First-principles data

r2SCAN gives Hf4B3C [Pm-3m, No. 221] (remark: doubtful) an energy of mixing from HfC and HfB in the Fm-3m structure of 28.24 meV/atom.
MS2 predicts that Hf8B5C3 [I4/mmm, No. 139] (remark: doubtful: it includes the strain energy of another functional's geometry) has an energy of mixing from HfC and HfB in the Fm-3m structure of 20.18 meV/atom.